{"formula": "Ti–O bond cleavage in Ti(OH)₃-OTi(OH)₃ (a cluster model of TiO₂) by HF in aqueous solution", "case": "+1 explicit H₂O, etchant 1 mol/L, metal coordinates the incoming group first", "xc": "ωB97M-V/C-PCM//B3LYP-D4", "remark": "this method missed its lab check; includes the metal's uptake of water; the metal may hold too few waters; forms with a further bridge, which can be much lower, were left out", "relative Gibbs energy of the pre-reactive complex (25 °C, separated reactants as zero) [kJ/mol]": 15.7, "relative free energy of the pre-cleavage intermediate carrying a new non-aqua ligand on the metal (25 °C, sum of isolated reactants set to zero) [kJ/mol]": -40.7, "ΔG_TS2 relative to the free reactants (Ti-O breaking, T = 25 °C) [kJ/mol]": 32.4, "product-complex free energy at 25 °C, referenced to the free reactants [kJ/mol]": 6.9}
{"formula": "a 6-atom In cluster on bare RuO2(110)", "case": "unreacted with the surface", "xc": "r2SCAN+rVV10", "remark": "this method missed its lab check; a larger cell may hold a lower, longer shape; the slab's magnetism may be an artefact", "relative energy of the upright or heaped isomer with respect to the flat-lying isomer [eV]": 0.51}
{"formula": "orthorhombic Mo₂C", "sg": "Pbcn", "case": "N interstitial, N on the C site with the host atom pushed off it, p(NH₃) = p(H₂) = 1 bar, assuming no compound formation", "xc": "r²SCAN", "remark": "not checked against measurements; the lowest interstitial has a host atom off its site, which may take a high barrier to reach; in the undisturbed crystal it would dissolve less, bind to vacancies more strongly and perhaps move faster", "log10 of the nitrogen solubility (atoms per host atom) at 100 °C": -16.4, "log10 of the nitrogen solubility (atoms per host atom) at 400 °C": -8.5, "log10 of the nitrogen solubility (atoms per host atom) at 800 °C": -4.7}
{"formula": "zinc-blende ZnS(110), with one H2S for each top Zn, a third of them split into SH and H", "case": "gain peak (mostly the less bonded S-H stretch of hydrogen-bonded SH2 bonded to Zn; the higher in wavenumber of 2 such) in the infrared difference spectrum (after less before, reacting groups only, field normal to the surface, 20 cm-1 line width) of the step S-H* + SiMe3(NMe2) → S-SiMe3* + HNMe2, 1.2 nm² cell", "xc": "r2SCAN+rVV10", "remark": "not checked against measurements; the product may have lower forms", "IR intensity increase ΔI per cell, as one line of the same peak height [km/mol]": 6.3}
{"formula": "cubic La₂O₃", "case": "C-for-La substitution, Wyckoff position 24d, coordinated by 6 O at an average distance of 2.45 Å", "xc": "r2SCAN with HSE06 band edges", "remark": "a lower state may be missing; this method missed its lab check", "upper limit of the stable charge-state range [e]": 1, "lowest thermodynamically stable charge state [e]": -1}
{"formula": "a 4-atom Sb cluster on bare WC(0001), ending in W", "case": "lowest form found, unreacted with the surface", "xc": "r2SCAN+rVV10", "remark": "this method missed its lab check; a larger cell may hold a lower, longer shape", "average adatom–adatom binding energy per atom of the cluster, isolated-adatom reference (positive = attractive) [eV]": 0.06, "ΔE for detaching one adatom to infinite separation on the surface [eV]": 0.07, "E_b = (E_slab + n E_atom − E_cluster/slab)/n [eV]": 4.69, "binding energy relative to separate adsorbed clusters of 2 and 2 atoms (positive if bound) [eV]": 0.38}
{"formula": "additional B atom in a-Al₆₀Ti₄₀", "case": "in one cell, at the highest saddle of the easiest endless path, with nearby atoms Ti 2.08, Al 2.10, Al 2.13, Ti 2.14, Ti 2.14 Å away, without zero-point energy", "xc": "r²SCAN", "remark": "not checked against measurements; a learned potential made the glass", "activation energy of permeation per atom, relative to α-rhombohedral B [eV]": 1.11, "diffusion activation energy E_D [eV]": 2.15}
{"formula": "h-BN", "sg": "P6₃/mmc", "case": "Si-for-B substitution, at the measured lattice, charge 0, spin 1/2, about C3v symmetry, nucleus: N with 3 B at 1.45 Å, 3.8 Å from the atom with the most spin, mean of 6 alike", "xc": "HSE", "a_iso(¹⁴N) [MHz]": 0.73, "¹⁴N anisotropic hyperfine constant b (A∥ = a + 2b) [MHz]": 0.17, "¹⁴N NQCC [MHz]": -0.12, "electric field gradient asymmetry parameter": 0.30, "spin-up minus spin-down electron count in the atom's Voronoi cell [electrons]": 0.002}